Q: What does ωB97M-V//r²SCAN+rVV10 give for MeOH adsorbed on bare zinc-blende ZnS(110) (coverage 0.82 per nm², intact) (remark: the same calculation in r2SCAN+rVV10 missed its lab check)?
A: The adsorption energy (negative if bound) is -1.02 eV.

Q: What does DD-RSH-CAM give for a $\mathrm{Ru_{Nb}}$ center in B-Nb$_2$O$_5$ (remark: less sure for a partly filled d or f shell; a charge may not be stable)?
A: The transition level above valence band (+3/+2) is 0.05 eV.

Q: What does B3LYP-D4/C-PCM with no outer waters give for aqueous [Ti(C5H7O2)2(H2O)2]²⁺ (octahedral, singlet, ligand bound by 4 carbonyl O; ligand, in any protonation state: acetylacetonate)?
A: The highest harmonic wavenumber is 3799 cm-1.

Q: What does r²SCAN give for the 180° (110) wall between ferroelectric domains of Pca21 orthorhombic Hf$_{0.5}$Zr$_{0.5}$O$_2$ (with the tetragonal pattern kept and the polar layers in register, cations ordered in planes that alternate along c) (remark: not checked against measurements)?
A: The wall energy is 321.3 mJ/m², the barrier for the whole wall to move one step (with oxygen crossing the cation plane) is 609.5 mJ/m² and the change in polarization across the wall (with oxygen crossing the cation plane) is 137.3 μC/cm².

Q: What does r²SCAN+rVV10 + harmonic transition-state theory on rescaled rev-vdW-DF2 geometries and vibrations give for H diffusion into the Rh(100) surface (the most weakly bound atom of an adsorbed layer of 10.4 H atoms/nm² (6 per cell), with the others left on the surface, from its most stable site on the surface to that up to 2.15 Å deep, no tunneling) (remark: not checked against measurements; the saddle leads to a state with another adatom moved)?
A: The log10 of the rate constant in s⁻¹ (200 °C) is 0.6, the log10 of the rate constant in s⁻¹ (300 °C) is 2.8 and the log10 of the rate constant in s⁻¹ (400 °C) is 4.3.

Q: What does HSE give for Si adatom on free-standing monolayer InSe (remark: such values missed their lab check)?
A: The transition level above valence band (+2/+1) is 0.48 eV, the transition level below conduction band (+2/+1) is 1.79 eV and the transition level relative to the vacuum level (+2/+1) is -5.96 eV.

Task: estimate the CCSD(T)//ωB97X-D3(BJ) result for the gas-phase dissociative electron attachment e⁻ + InMe(Me-amd) → InMe⁻ + Me-amd (Me-amd: N,N'-dimethylacetamidinato) (remark: not checked against measurements).
Answer: thermochemical threshold energy at 0 K 1.83 eV

Task: estimate the rev-vdW-DF2 result for the reaction TiCpCl3* → TiCpCl2* + Cl* on Al-terminated γ-TiAl(110) precovered with 5.8 C2H5 per nm² (1.37 nm² cell) (remark: this method missed its lab check on clean surfaces' barriers; the surface itself rearranges; the layer rearranges into a higher form than its reference, and a lower one may exist; may include a further rebuilding of the surface; a lower path, on which other bonds change too, may exist; it binds differently on the clean surface; the clean surface's value is doubtful).
Answer: energy of the transition state less that on the clean surface, both relative to the gas 1.92 eV

Q: What does r²SCAN+rVV10//rev-vdW-DF2 give for HCOO adsorbed on Ru(0001) precovered with 1.3 dmpd per nm² (1.59 nm² cell, dmpd: 2,4-dimethylpentadienyl) (remark: the same calculation in rev-vdW-DF2 missed its lab check on clean surfaces; the clean surface's cell may differ in width)?
A: The change in adsorption energy from the clean surface (positive if weaker) is -0.09 eV.

Task: estimate the r²SCAN+rVV10 result for O3 adsorbed on fluorinated anatase TiO2(001), with 4.7 terminal F per nm² (coverage 0.78 per nm², intact) (remark: not checked against measurements; the real surface's reconstruction is left out).
Answer: adsorption energy (negative if bound) -0.48 eV

Q: What does RPBE//r²SCAN+rVV10 give for the ligand transfer O* + COF2 → O-COF* + F*, which hands F to a top Al atom (originally bonded to 3 O) on pristine amorphous Al$_2$O$_3$ surface (1.11 nm² cell) (remark: not checked against measurements; one patch of a glass that a learned potential made)?
A: The adsorption energy before reaction (negative if bound) is -0.57 eV and the reaction energy (from the separated reactants to the product) is -1.47 eV.

Q: What does DD-r²SCAN give for the ($\mathrm{Y_{Zr}}$–$\mathrm{N_{O}}$) defect complex in monoclinic ZrO$_2$ (#14) (in its lowest form at each charge) (remark: its two charges lie on unlike sites or axes; not checked against measurements)?
A: The transition level above valence band (+3/+1) is 1.98 eV, the pressure coefficient of the transition level's height above the valence band (+3/+1) is -10 meV/GPa and the pressure coefficient of the transition level's depth below the conduction band (+3/+1) is 12 meV/GPa.

Task: estimate the rev-vdW-DF2 result for AlCl3 adsorbed on (110)-oriented, Al/Rh-terminated RhAl after prior adsorption of 11.9 F atoms per nm² (surface cell area 1.01 nm²) (remark: the surface itself rearranges; the layer rearranges into a lower form than its reference; an adsorbed state may be short-lived; it may split as it lands; may include a further rebuilding of the surface).
Answer: shortest bond from adsorbate Cl to surface Rh 2.47 Å, shortest bond from adsorbate Cl to surface Al 2.40 Å and longest Al-Cl bond length within the adsorbate 2.38 Å

Q: What does ωB97M-V/C-PCM//B3LYP-D4 give for Si–O bond scission by water in the aqueous phase for silicon oxynitride modeled as the Si(OH)$_3$-OSi(NH$_2$)$_3$ cluster (3 further explicit waters, in pure water, associative path) (remark: this method missed its lab check)?
A: The Gibbs energy barrier at 25 °C (largest rise from the reactants or any minimum reached first) is 83.5 kJ/mol and the log10 of the Eyring rate per bond in s⁻¹ (25 °C, in pure water) is -1.8.

Q: What does r²SCAN+rVV10 give for a substrate-free HfO$_2$ film 8 cation layers thick, cut parallel to the (210) plane of the antipolar Pbca crystal (indexed on a 10.0 × 5.2 × 5.0 Å cell, with 3 H2O taken up on each face per 73 Å² cell) (remark: not checked against measurements; sensitive to the arrangement of H)?
A: The magnitude of the difference between its faces' vacuum levels is 0.01 eV and the change in ionisation energy from the bare film (from the bulk band edge, mean of both faces) is 0.37 eV.

Task: estimate the HSE result for the C interstitial near the SiO$_2$/4H-SiC(11$\bar{2}$0) interface (0.7 Å into the amorphous SiO2 from interface 2, bonded to 1 C + 1 O at charge +2, bonded to 1 O + 2 Si at charge -2) (remark: one site in one model).
Answer: net spin moment (charge state +2) 0.00 μB, length of the C atom's shortest bond, to O (charge state +2) 1.135 Å and intrinsic atomic orbital (IAO) charge of the C atom (charge state +2) 0.55 e